First-principles data

Ga3AlY4O12 in #2; SCAN (remark: doubtful: it includes the strain energy of another functional's geometry); ΔE_mix vs. Pnma YGaO3 and Pnma YAlO3: 4.786 meV/atom